Simulation summary

Ta2MoSi6 (Immm, no. 71) by PBEsol (remark: doubtful: it includes the strain energy of another functional's geometry) → heat of formation -0.5 eV/atom
LiBiZr2O6 (P4/mmm, no. 123) by PBEsol (remark: doubtful: it includes the strain energy of another functional's geometry) → heat of formation -2.5 eV/atom
HfZr3O8 (P-4m2, no. 115) by PW91 → heat of formation -3.5 eV/atom
AuCrS2 (P-3m1) by PET-OMat-S (machine-learned potential) → heat of formation -0.2 eV/atom
Hf3Cu (Pm-3m, no. 221) by r2SCAN → heat of formation 0.1 eV/atom
TaNb5AsP5 (Cm, no. 8) by PET-MAD-S 1.6 (machine-learned potential) → heat of formation -1.0 eV/atom
Ga3Ge2 (P4/mbm, no. 127) by PBE → heat of formation 0.2 eV/atom
AgCuIn2 (P3m1) by PBEsol → heat of formation 0.1 eV/atom
HfRu3AlN3 (P-6m2, no. 187) by rVV10 → heat of formation -0.2 eV/atom
Al6AsSb5 (P3m1) by SevenNet-0 (machine-learned potential) → heat of formation -0.2 eV/atom
HfTiN2 (C2/m) by LDA (remark: doubtful: it includes the strain energy of another functional's geometry) → heat of formation -2.1 eV/atom
2H-GaP by PBE → heat of formation -0.4 eV/atom; vs measured: GaP (zincblende, F-43m): formation enthalpy -102.5 kJ/mol (300 K)
InBAs2 (R3m, no. 160) by PET-MAD-S 1.6 (machine-learned potential) → heat of formation 0.1 eV/atom
W3NbC4 (P4/mmm) by PBE → heat of formation 0.0 eV/atom
Ge6S3Se2Te (P4/mmm) by SevenNet-l3i5 (machine-learned potential) → heat of formation -0.1 eV/atom
YSc4InN6 (C2/m, no. 12) by LAK (remark: doubtful: it includes the strain energy of another functional's geometry) → heat of formation -1.7 eV/atom
Ta3NiSi4 (Pm, no. 6) by rSCAN (remark: doubtful: it includes the strain energy of another functional's geometry) → heat of formation -0.3 eV/atom
BaCo2CO (Fmmm) by RPBE (remark: doubtful: it includes the strain energy of another functional's geometry) → heat of formation -0.4 eV/atom
NbP (P-6m2) by revPBE → heat of formation -1.0 eV/atom
cubic BaRuO3 by PBE → heat of formation -1.7 eV/atom
Sr2InNbO6 (Amm2) by AM05 (remark: doubtful: it includes the strain energy of another functional's geometry) → heat of formation -2.7 eV/atom
AgAuTe (Cmcm, no. 63) by PBEsol → heat of formation 0.1 eV/atom
TiSn3S5Se3 (P3m1, no. 156) by PBE+D3(BJ) → heat of formation -0.7 eV/atom
NiFe (P-6m2, no. 187) by SevenNet-0 (machine-learned potential) → heat of formation 0.0 eV/atom
cubic PbVO3 by PBE → heat of formation -1.9 eV/atom
Ga2Al3P4As (Imm2, no. 44) by r2SCAN → heat of formation -0.6 eV/atom
PtNiGeSi (Pmn2_1, no. 31) by revPBE (remark: doubtful: it includes the strain energy of another functional's geometry) → heat of formation -0.4 eV/atom
BaMgOTe (R3m, no. 160) by SevenNet-l3i5+D3(BJ) (machine-learned potential) → heat of formation -1.6 eV/atom
CsKS (F-43m, no. 216) by PBEsol → heat of formation -1.0 eV/atom
CsLiTa2O6 (Amm2) by MACE-MPA-0+D3(BJ) (machine-learned potential) → heat of formation -2.7 eV/atom
WZrSe4 (Pmn2_1, no. 31) by rev-vdW-DF2 → heat of formation -0.8 eV/atom
SrRu2SnO6 (Fm-3m, no. 225) by TPSS (remark: doubtful: it includes the strain energy of another functional's geometry) → heat of formation -1.4 eV/atom